Calculated properties

InSe (indium(II) selenide) (C2/m), +0.75% equibiaxial strain in (100) | optB88-vdW (remark: doubtful: it relaxed to a cell whose proportions differ from the given one's by over 8%) | computed smallest direct gap: 1.004 eV [expt.: unstrained InSe (hexagonal layered): smallest direct gap = 1.4 eV]